First-principles data

compound & space group & case & functional & remark & result & experiment \\
\hline
m-ZrO$_{2}$ & - & +1% uniaxial strain parallel to [001] & DFT-LDA & - & longest distance from Zr to its first shell of neighbours 2.234 Å; mean transverse strain -0.191 % & - \\
trigonal Al$_{2}$CS & P3m1 & - & PET-OMAD-S (machine-learned potential) & - & formation energy -0.4 eV/atom & - \\
monoclinic Au$_{3}$In$_{2}$Sn & C2/m & - & PET-OMAD-S (machine-learned potential) & without LO-TO splitting & highest zone-center phonon frequency 159 cm-1 & - \\
orthorhombic Zr$_{2}$Ti$_{2}$NbN$_{5}$ & Immm & at 8 GPa & DFT (PBEsol) & - & lattice constant a 3.073 Å; lattice constant b 4.369 Å; lattice constant c 15.38 Å; density 7.093 g/cm³; mean distance to the nearest neighbour 2.150 Å; shortest distance from Ti to its first shell of neighbours 2.130 Å & - \\
brookite TiO$_{2}$ & Pbca & sheared by +5.4% between the [010] and [001] axes & DFT (PBE) & - & energy relative to the unstrained cell 6.916 meV/atom; shear stress 3.700 GPa & - \\
CdSnS2 & R-3m & - & PET-OMat-S (machine-learned potential) & - & lowest optical phonon at the zone centre (negative if imaginary) 48.60 cm⁻¹ & - \\
orthorhombic In$_{6}$AlGaP$_{8}$ & Amm2 & - & rSCAN & doubtful: it includes the strain energy of another functional's geometry & formation energy -0.1 eV/atom & - \\
ReSSe & - & sheet, on the lattice of WSSe & DFT (PBEsol) & - & lowest optical phonon at the zone centre (negative if imaginary) 155.6 cm⁻¹ & - \\
rhombohedral CrI$_{3}$ & - & - & HSE06 hybrid DFT & - & net magnetic moment 0.8 μB/atom & saturation moment per atom = 0.775 μB (BiI3 type) \\
Mg8S3Se5 & R3m & - & DFT (PBEsol) & - & calculated band gap 2.5 eV & - \\
trigonal In$_{3}$PAs$_{2}$ & P3m1 & +1% uniaxial strain parallel to [0001] & GFN1-xTB (tight binding) & - & lowest optical phonon at the zone centre (negative if imaginary) 20.69 cm⁻¹ & - \\
RuFeZn2 & P4/mmm & at 6 GPa & DFT (PBEsol) & - & density of states within about 0.2 eV of the Fermi level 0.723 states/eV per atom; mean Fermi velocity 3.767 10⁵ m/s; spin polarisation near the Fermi level -51.52 %; largest spin moment on one atom 2.567 μB & - \\
orthorhombic AuCuSn$_{8}$ & C222 & +0.5% uniaxial strain parallel to [010] & SevenNet-0 (machine-learned potential) & - & energy relative to the unstrained cell 0.060 meV/atom; uniaxial stress, positive in tension 0.145 GPa & - \\
orthorhombic AlGa$_{2}$PAs$_{2}$ & Imm2 & - & PET-OMAD-S (machine-learned potential) & - & shear modulus (Hill average) 38.39 GPa; Young's modulus (Hill average) 97.35 GPa; Poisson's ratio (Hill average) 0.268; Vickers hardness (empirical estimate) 5.797 GPa; longitudinal speed of sound in a polycrystal 5.251 km/s; transverse speed of sound in a polycrystal 2.957 km/s & - \\
monoclinic InSc$_{5}$N$_{6}$ & Cm & - & PET-MAD-S 1.6 (machine-learned potential) & - & bulk modulus 154 GPa & - \\
cubic Ca$_{3}$Pb & Pm$\bar{3}$m & +0.8% uniaxial strain parallel to [001] & DFT (PBE) & - & mean Fermi velocity 2.405 10⁵ m/s; energy relative to the unstrained cell 0.285 meV/atom; uniaxial stress, positive in tension 0.334 GPa & - \\